## SnSe2, sheet, +2% biaxial strain in its plane
PBEsol+D3(BJ) results
E_vac − E_VBM: 6.25 eV